According to r2SCAN+rVV10, the reaction SH* → S* + H* (decomposition of an adsorbed fragment; the group's H moves to a surface P atom that is three or more bonds from its site, and its S atom bonds to a surface Ga atom that is two bonds from its site) at two bonded surface atoms (Ga-SH and P-H) on otherwise clean GaP(110) (1.25 nm² surface cell) has an equilibrium length of the product's newly created H-P bond of 1.46 Å and an equilibrium length of the product's newly created S-Ga bond of 2.38 Å.